With r2SCAN+rVV10, we obtain for C6H10Cl6O2 (P21/c, monoclinic) an occupation n_3p per Cl atom of 5.1 and a centroid of the occupied Cl 3p PDOS (E_VBM = 0) of -3.09 eV.
With HSE06, we obtain for Li2(BH4)(NH2) (R-3, rhombohedral) a calculated electronic band gap of 5.65 eV.
Calculations on Ca2Ni2Ga3 (C2/m) with r2SCAN yield a (ρλ)_max (worst transport axis) of 25.4 ×10⁻¹⁶ Ω m².
Calculations on FePd2 (P-3m1, trigonal) with r2SCAN yield a D(EF) of 0.64 per eV per atom.